Task: estimate the r²SCAN result for a Ge-centred dangling bond with O₂Ge back-bonds near the interface of GeO2 on Ge(001), model #2 (1.1 Å into the amorphous GeO2 from interface 1, total charge 0, reaction: Ge-H + HF → Ge-F + H2) (remark: one path at one site in one model; not checked against measurements).
Answer: energy of the initial state relative to the neutral passivated site alone and HF in the gas -0.30 eV, energy of the transition state relative to the neutral passivated site alone and HF in the gas 1.27 eV, energy of the final state relative to the neutral passivated site alone and HF in the gas 0.02 eV and reaction energy from separated reactants to separated products -0.54 eV

Q: What does r2SCAN+rVV10 give for Si dangling bond back-bonded to two Si and one O near the Al2O3/Si(001) interface (0.6 Å into the Si from interface 2, the lower (001) face of Si against Al2O3, total charge 0, reaction: Si-H + HF → Si-F + H2) (remark: one path at one site in one model; not checked against measurements)?
A: The energy of the initial state relative to the neutral passivated site alone and HF in the gas is -0.13 eV, the energy of the final state relative to the neutral passivated site alone and HF in the gas is -1.32 eV and the reaction energy from separated reactants to separated products is -1.41 eV.

Task: estimate the RPBE result for a Si dangling bond (backed by three O) near the interface of SiO2 on Si0.75Ge0.25(110) strained to Si (4.3 Å into the amorphous SiO2 from interface 2, total charge 0, reaction: Si-H + HF → Si-F + H2) (remark: one path at one site in one model; not checked against measurements).
Answer: energy of the initial state relative to the neutral passivated site alone and HF in the gas 0.18 eV, energy of the transition state relative to the neutral passivated site alone and HF in the gas 1.78 eV and reaction energy from separated reactants to separated products -1.11 eV